Computed values

Li9 N2 P1 (R-3m, #166) was studied in DFT (PBEsol), where its direction-averaged hole mass mh (harmonic mean) equals 1.104 m_0, its polycrystalline shear modulus in the Voigt-Reuss-Hill approximation equals 22.17 GPa, its modulus of elasticity (Hill average) equals 56.61 GPa, its Γ-point frequency of the computational cell's topmost phonon branch equals 716.1 cm-1, its Hill-averaged Poisson ratio equals 0.277 and its longitudinal wave speed cL in a polycrystal equals 7.588 km s⁻¹.